DFT results

HSE06 predicts that α′-Ag<sub>3</sub>In (geometry optimized at the r²SCAN level) has a ρ₀ × λ, isotropic constant electron mean free path of 9.18 ×10⁻¹⁶ Ω m². r2SCAN with spin–orbit coupling gives trigonal BaSi<sub>2</sub> [No. 164] (geometry optimized at the r²SCAN level) a ρλ along the a axis at constant λ of 25.7 ×10⁻¹⁶ Ω m², a ρ₀λ product along c (constant mean free path approximation) of 34.6 ×10⁻¹⁶ Ω m² and a ρλ product (constant mean free path, from the direction-averaged conductivity) of 28.1 ×10⁻¹⁶ Ω m². LAK gives Rh<sub>8</sub>Zn<sub>5</sub>B<sub>4</sub> [No. 65] (relaxed using the r2SCAN functional, c the shortest axis and b the longest) a ρλ along the a axis at constant λ of 20.5 ×10⁻¹⁶ Ω m², a (ρ₀λ)_b, constant mean free path of 33.3 ×10⁻¹⁶ Ω m², a ρ₀λ product along c (constant mean free path approximation) of 12.0 ×10⁻¹⁶ Ω m² and a ρλ product (constant mean free path, from the direction-averaged conductivity) of 18.5 ×10⁻¹⁶ Ω m². LAK gives V<sub>3</sub>B<sub>4</sub> [No. 71] (remark: not checked against measurements) a ρλ along the a axis at constant λ of 8.08 ×10⁻¹⁶ Ω m², a (ρ₀λ)_b, constant mean free path of 10.1 ×10⁻¹⁶ Ω m², a ρ₀λ product along c (constant mean free path approximation) of 10.5 ×10⁻¹⁶ Ω m² and a (ρ₀λ)_avg, average over transport directions, constant mean free path of 9.44 ×10⁻¹⁶ Ω m². LAK gives La<sub>11</sub>Ni<sub>4</sub>In<sub>9</sub> [No. 65] (relaxed using the r2SCAN functional, c the shortest axis and b the longest) a ρλ along the a axis at constant λ of 70.3 ×10⁻¹⁶ Ω m², a (ρ₀λ)_b, constant mean free path of 57.2 ×10⁻¹⁶ Ω m², a ρ₀λ product along c (constant mean free path approximation) of 16.4 ×10⁻¹⁶ Ω m² and a ρλ product (constant mean free path, from the direction-averaged conductivity) of 32.4 ×10⁻¹⁶ Ω m². HSE06 gives C15 HfNi<sub>2</sub> (geometry optimized at the r²SCAN level) a ρ₀ × λ, isotropic constant electron mean free path of 17.9 ×10⁻¹⁶ Ω m². r²SCAN predicts that HfRhGe [Pnma] (r2SCAN structure, axes b < a < c) has a ρλ along the a axis at constant λ of 22.0 ×10⁻¹⁶ Ω m², a (ρ₀λ)_b, constant mean free path of 15.5 ×10⁻¹⁶ Ω m², a ρ₀λ product along c (constant mean free path approximation) of 14.0 ×10⁻¹⁶ Ω m² and a ρλ product (constant mean free path, from the direction-averaged conductivity) of 16.5 ×10⁻¹⁶ Ω m². LAK gives Zr<sub>5</sub>Pb<sub>3</sub>Sn [No. 193] (geometry optimized at the r²SCAN level) a ρλ along the a axis at constant λ of 32.5 ×10⁻¹⁶ Ω m², a ρ₀λ product along c (constant mean free path approximation) of 14.9 ×10⁻¹⁶ Ω m² and a ρλ product (constant mean free path, from the direction-averaged conductivity) of 23.3 ×10⁻¹⁶ Ω m². r2SCAN with spin–orbit coupling predicts that monoclinic NbTe<sub>2</sub> (r2SCAN-relaxed structure, b < c < a) (remark: without dispersion, so weakly bound layers or chains may lie too far apart) has a ρλ product (constant mean free path, from the direction-averaged conductivity) of 46.7 ×10⁻¹⁶ Ω m². r²SCAN predicts that NbO [No. 221] (geometry optimized at the r²SCAN level) has a ρ₀ × λ, isotropic constant electron mean free path of 11.2 ×10⁻¹⁶ Ω m². r2SCAN with spin–orbit coupling predicts that Rh<sub>3</sub>P<sub>2</sub> [No. 115] (geometry optimized at the r²SCAN level) (remark: the lattice has imaginary phonons at 295 K in one or more functionals) has a ρλ along the a axis at constant λ of 16.6 ×10⁻¹⁶ Ω m², a ρ₀λ product along c (constant mean free path approximation) of 13.7 ×10⁻¹⁶ Ω m² and a ρλ product (constant mean free path, from the direction-averaged conductivity) of 15.5 ×10⁻¹⁶ Ω m². r²SCAN predicts that LiPt<sub>7</sub> [No. 225] (geometry optimized at the r²SCAN level) has a ρ₀ × λ, isotropic constant electron mean free path of 5.40 ×10⁻¹⁶ Ω m².